Simulation summary

r2SCAN gives Nb on Hf's site next to Sn on Hf's site in monoclinic HfO2 (space group P21/c) (charge +1, atom: Sn with 7 O at 2.02 to 2.52 Å, part of the defect) a net Bader charge on Sn in the ground state of 2.56 e.
PBEsol gives (Mg, Zr) co-doped layered hexagonal AlN with 8.33% Mg and 8.33% Zr on the cation sites, layers held flat (clamped to the wurtzite phase's (0001) plane at +2% biaxial strain, one quasi-random Al40Mg4Zr4N48 cell) (remark: the same calculation in HSE06 missed its lab check) a calculated band gap (counting any defect levels) of 1.64 eV.
RPBE ΔSCF on r2SCAN+rVV10 geometries predicts that a C atom (bonded to 3 H and N; one of 4 alike) of intact adsorbed Mo(NtBu)2(NMe2)2 on bare (0001)-oriented ruthenium surface (coverage 0.63 per nm²) (remark: its lab check passed, but had no case like this; partly dissociated, with a bond stretched by over 18%) has a C 1s BE (vs. E_F, one-point calibration to experiment) of 285.15 eV.
CCSD(T) with measured sublimation enthalpies and rev-vdW-DF2's formation energy of the solid gives the reaction Sc(MeCp)3(g) + 3 SiH2I2(g) → ScSi(s) + 3 cyclo[C(CH2)CHCHCHCH](g) + 2 SiHI3(g) + 7/2 H2(g) a ΔH_rxn(298 K) of 5.25 eV.
PBEsol gives the band of the antisymmetric C-H stretch of CH3 bonded to C (2 modes per cell) at the reacting site after the step N-Hf(NH2)(NEtMe)2* + NH3 → N-Hf(NH2)2(NEtMe)* + HNEtMe (earlier: Hf(NEtMe)4 binds at N-H and loses NEtMe as HNEtMe, then NH3 replaces the grafted group's NEtMe with NH2, releasing HNEtMe) on β-Si3N4(0001) with 6.0 NH2/nm² and 6.0 NH/nm² (1.5 nm² cell) (remark: not checked against measurements; the product may have lower forms; rough, from few k-points) an IR band intensity per simulation cell (sum over both field directions parallel to the surface) of 26 km/mol.
PBEsol ΔSCF on r2SCAN+rVV10 geometries predicts that a surface Ti atom (bonded to 5 N, and to S of the adsorbate; level with the adsorbate-free surface's top heavy atom; one of 2 alike) beside reacted SF4 (split into FS (on Ti) and 3 × F (on Ti)) on TiN(100) (clean surface) (coverage 0.86 per nm²) (remark: its lab check passed, but had no case like this; other products may be lower) has an E_B(Ti 2p3/2) − E_B(substrate Ti 2p3/2) of 0.18 eV.
r2SCAN predicts that interstitial Mo in amorphous Al3O3N (charge +2, mean over cells) (remark: not checked against measurements; a learned potential made the glass; a lower path may be missing) has an E_m for migration 10 Å away from the lowest-energy site of 3.54 eV.
r2SCAN gives an O dangling bond (backed by one Si) with added OH near the interface of SiO2 on the polar faces of 4H-SiC (3.3 Å into the amorphous SiO2 from interface 1, the Si face, (0001), of 4H-SiC against SiO2) (remark: one site in one model; shallow levels aren't counted; a lower structure may be missing) a lowest-energy charge state throughout the 4H-SiC gap of 0.00 e.
rev-vdW-DF2 predicts that an ordered monolayer of the alkyne C12H5F17 (R-C≡CH → RCC* + ½ H2, R = 1H,1H,2H,2H-perfluorodecyl) on bare (111)-oriented iridium surface (2.24 molecules per nm², 1 per cell) (remark: this kind of calculation missed its lab check; such tilts were far too large) has a cant angle of the chains from the surface normal of 57 °.
LAK on r2SCAN+rVV10 geometries gives 2H-stacked WSe2 (P63/mmc) in which antimony substitutes for 1% of the selenium atoms (impurity density 3.2×10²⁰ cm⁻³) (bulk layered crystal, periodic array of neutral dopants, at the undoped r2SCAN+rVV10 lattice, no spin-orbit coupling) (remark: not checked against measurements; the sampled k-points may miss some valleys) a height of the valence-band maximum (VBM) above the Fermi energy of 0.188 eV and a conduction band minimum relative to the Fermi level of 1.358 eV.
r2SCAN+rVV10 predicts that the reaction Al-O + HCl → Al-Cl + H-O of one molecule with one Al-O bond in amorphous Al3O3N (at one 1.81 Å bond picked for a low transition state, with the attacked Al bonded to 4 O and 1 N, and the leaving O to 3 Al at angles of 102° and 130° to the bond, in the product) (remark: a learned potential made the glass; other bonds change too; the molecule falls apart with no barrier; the attacked bond doesn't fully break) has a Bader charge on the attacked Al atom of 2.50 e, a q_Bader(leaving O) of -1.52 e, a Bader charge of the chlorine from the molecule of -0.86 e and a net Bader charge on the transferring H of 0.63 e.
r2SCAN predicts that Bi on Se's site in Zn4SeS3 (space group P-43m) (an ordered alloy) (remark: this charge state isn't settled) has a Bader charge on Bi for defect charge state q = +5 of 1.32 e, a Bader charge on Bi for defect charge state q = +2 of 0.22 e, a Bader charge on Bi for defect charge state q = +1 of -0.08 e, a Bader charge on Bi for defect charge state q = 0 of -0.35 e and a Bader charge on Bi for defect charge state q = -1 of -0.58 e.
B3LYP-D4/C-PCM with 12 explicit outer waters predicts that [Cu(C4H4O4)(H2O)2]⁻(aq) (seesaw, singlet, ligand bound by 2 carboxyl O; ligand, in any protonation state: succinate) has an average bond distance between Cu and the carboxyl O of the ligand of 2.242 angstrom, a mean copper–oxygen distance for inner-sphere water ligands of 2.158 angstrom, a number of hydrogen bonds accepted from the solute by outer-shell water molecules of 4 and a number of hydrogen bonds donated to the solute by outer-shell water molecules of 9.
DD-r2SCAN gives Bi on Al's site in rhombohedral LaAlO3 (space group R-3c) (net spin 0 μB at charge +2 and 1 μB at charge +1) (remark: one charge is never the lowest (negative U)) a (2+/+) double donor level above the valence band of 3.59 eV and a (2+/+) double donor level below the conduction band of 2.66 eV.
rev-vdW-DF2 predicts that Ru(cyclo[CCHCHCHCHCH]) adsorbed on Ru/Si-terminated CsCl-type RuSi(110) precovered with 14.4 Si per nm² (0.97 nm² cell) (remark: this method missed its lab check on clean surfaces; the surface itself rearranges; it binds differently on the clean surface) has a change in adsorption energy relative to the clean surface (positive = weaker binding) of -1.48 eV.
HSE06 gives a near-interface carbon interstitial in SiO2/Si(001) model 2 (1.3 Å into the Si from interface 1, bonded to 3 Si at charge +1, bonded to 3 Si at charge -2) (remark: one site in one model) a spin-only total magnetic moment of the supercell, charge state 0 of 0.00 μ_B, a d_min of the C atom (bond to Si, q = 0) of 1.745 angstrom and an IAO partial charge on C (charge state 0) of -1.25 e.
rev-vdW-DF2//r2SCAN+rVV10 predicts that the etch reaction LaF3(s) + 2 Htfac(g) → LaF(tfac)2(g) + 2 HF(g) (tfac = trifluoroacetylacetonate) of LaF3 in its bulk form (space group P-3c1) (remark: only r2SCAN+rVV10 has a lab check's verdict) has an energy change of the overall reaction per etched atom of 3.37 eV.
HSE06 on r2SCAN geometries predicts that a Ga atom (bonded to 4 O; 3.71 Å from the defect) at interstitial H (charge -1; as H on metal; nearest metals Ga at 1.6 Å, In at 2.3 Å, In at 2.9 Å, In at 3.5 Å and In at 3.6 Å) in amorphous In-Ga oxide (In:Ga = 2:1) (remark: such values missed their lab check; a learned potential made the glass; usually not the lowest form at this charge; includes a lasting rearrangement of the glass) has a C_Q(⁷¹Ga) of 22.7 MHz.
binary-encounter-Bethe (BEB) theory on G0W0 levels//ωB97X-D3(BJ) predicts that gaseous MoO2Cl(OMe) (name: chloro(methoxo)dioxomolybdenum) (remark: not checked against measurements) has an electron-impact ionisation rate coefficient for Maxwellian electrons at kT = 2 eV of 1.7e-16 m³/s, an electron-impact ionisation rate coefficient for Maxwellian electrons at kT = 3 eV of 1.9e-15 m³/s, an electron-impact ionisation rate coefficient for Maxwellian electrons at kT = 5 eV of 1.5e-14 m³/s and an electron-impact ionisation rate coefficient for Maxwellian electrons at kT = 10 eV of 8.9e-14 m³/s.
HSE06 gives the C_Si–Ga_Si pair in 4H-silicon carbide (space group No. 186) (in its lowest form at each charge) (remark: not checked against measurements) a relaxation volume ΔV_rel of the -1 charge state, Fermi energy at the valence band edge of -5.6 Å^3, a relaxation volume in charge state -1 with the Fermi level at the conduction band minimum of -6.0 Å^3, a linear strain dependence of the formation energy under in-plane biaxial tension on (001), defect charge -1, Fermi level pinned at the valence band edge of 189 meV/%, a dE_f/dε for uniaxial stress ∥ [100] (ε > 0 in tension, q = -1, E_F = E_VBM, min. over orientations) of 72 meV/% and a max. dE_f/dε over orientations (uniaxial stress ∥ [100], tensile ε > 0, q = -1, E_F = E_VBM) of 76 meV/%.
rev-vdW-DF2 predicts that the band of the antisymmetric C-H stretch of CH3 bonded to C (12 modes per cell) at the reacting site after the step O-H* + Hf(OiPr)4 → O-Hf(OiPr)3* + iPrOH on OH-terminated α-cristobalite SiO2(101) with 4.9 single Si-OH groups per nm² (1.6 nm² cell) (remark: such values missed their lab check in r2SCAN+rVV10; the product may have lower forms) has an intensity-weighted average harmonic wavenumber of 3011 cm^-1.
HSE06 on r2SCAN geometries gives an O atom (bonded to 2 In and 2 Zn; 3.06 Å from the defect) at interstitial H (charge -1; as a hydroxyl; nearest metals Zn at 2.3 Å, Zn at 2.6 Å, In at 2.7 Å, In at 2.9 Å and In at 2.9 Å) in amorphous In-Ga-Zn oxide (In:Ga:Zn = 5:1:6) (remark: such values missed their lab check; a learned potential made the glass; it may ionize in a larger cell; metals trap two of the electrons, and in HSE06 such forms are almost never as stable as charge +1; includes a lasting rearrangement of the glass) a ¹⁷O NMR quadrupolar coupling parameter C_Q of 4.54 MHz.
optB86b-vdW on r2SCAN geometries gives the neutral point defect Vac_Ru in RuAl (ruthenium aluminide) (space group No. 221) (rich limits set by the pure elements or spontaneous vacancies, ignoring other compounds) (remark: not checked against measurements) a formation energy in the Ru-rich limit of 1.69 eV and a formation energy in the Al-rich limit of 0.44 eV.
RPBE on r2SCAN geometries gives solute Co atoms in RhAl (rhodium aluminide) (space group No. 221) (rich limits set by the pure elements or spontaneous vacancies, ignoring other compounds) (remark: the same calculation in r2SCAN missed its lab check) a Q (V_Al mechanism, equilibrium, Rh-rich, from the most stable site) of 2.38 eV and an equilibrium activation energy Q for diffusion via Al vacancies in the Al-rich limit, measured from its lowest-energy site of 6.41 eV.
CCSD(T)//ωB97X-D3(BJ) gives the gas-phase dissociative ionization e⁻ + Ru(allyl)Cl(CO) → Ru(allyl)(CO)⁺ + Cl + 2 e⁻ (remark: not checked against measurements; some of this molecule's thresholds have a large triples correction) an E_th (thermochemical, 0 K) of 11.03 eV.
r2SCAN+rVV10 predicts that Y-doped layered hexagonal AlN (33.3% of cation sites, layers held flat) (clamped to the wurtzite phase's (0001) plane at -2% biaxial strain, one quasi-random Al32Y16N48 cell) has an effective coordination number of Al of 3.4, a mean bond distance of Al to its bonded neighbours of 1.830 angstrom, an effective coordination number of Y of 4.0, a mean bond distance of Y to its bonded neighbours of 2.181 angstrom, an effective coordination number of N of 2.8 and a mean bond distance of N to its bonded neighbours of 1.864 angstrom.
r2SCAN predicts that Ce-doped polar orthorhombic Hf0.5Zr0.5O2 (Pca2₁) with Ce on 12.5% of cation sites ((001) film at -2% biaxial strain, one quasi-random Hf14Zr14Ce4O64 cell, uniform polarization reversal with the polar and spacer layers swapping roles) (remark: the same calculation in r2SCAN+rVV10 missed its lab check; real films switch at far lower fields) has an intrinsic coercive field from the maximum slope of the switching path, forward of 10.5 MV/cm and an intrinsic coercive field from max. dE/dP along the path, backward switching of 9.0 MV/cm.
r2SCAN gives an extra Ag atom in amorphous HfO2 (mean over cells' lowest sites) (remark: not checked against measurements; a learned potential made the glass; an electronic state is unsure) a (+/-) transition level above the valence band of 3.20 eV.
DD-PBE0 on HSE06 geometries gives the Si_Al–Zr_Al pair in alpha-alumina (charge +1, spin 1/2, about C1 symmetry, nucleus: O with 3 Al at 1.84 to 1.93 Å and 1 Zr at 2.09 Å, 2.09 Å from the atom with the most spin) (remark: this charge is never the stable one) an isotropic part of the ¹⁷O hyperfine tensor of -1.66 MHz, an A_dip(¹⁷O) (A∥ = A_iso + 2A_dip) of -4.71 MHz, a ¹⁷O quadrupole coupling constant of -2.66 MHz and a Voronoi spin population of the atom of 0.055 electrons.
RPBE ΔSCF on r2SCAN+rVV10 geometries predicts that a Mg atom (bonded to 4 C, and to 3 Mo of the surface) of intact adsorbed MgCp2 on bare (110)-oriented molybdenum surface (coverage 0.89 per nm²) (remark: its lab check passed, but had no case like this; partly dissociated, with a bond stretched by over 18%; its calibration, in a metal, may not carry over) has a Mg 2p3/2 BE (vs. E_F, one-point calibration to experiment) of 49.77 eV.
LAK on r2SCAN geometries predicts that an O atom (bonded to 4 In; to 3 In without the defect; 3.03 Å from the defect) at an O vacancy (charge +2; the missing O was bonded to 3 In; nearest metals In at 1.9 Å, In at 2.0 Å, In at 2.2 Å, In at 3.7 Å and In at 3.9 Å) in amorphous InZnO_x (In/Zn = 5/1) (remark: such values missed their lab check; a learned potential made the glass) has a ¹⁷O NMR quadrupolar coupling parameter C_Q of 1.48 MHz.
LAK on r2SCAN geometries predicts that an O atom (bonded to 2 In and 2 Zn; 2.36 Å from the defect) at an O vacancy (charge +2; the missing O was bonded to 2 In, 1 Ga and 1 Zn; nearest metals Ga at 1.6 Å, Zn at 1.9 Å, In at 2.5 Å, In at 2.7 Å and In at 3.3 Å) in In-Ga-Zn oxide (amorphous, 2:1:2 metal atomic ratio) (remark: such values missed their lab check; a learned potential made the glass; includes a lasting rearrangement of the glass) has a ¹⁷O NMR quadrupolar coupling parameter C_Q of -2.85 MHz.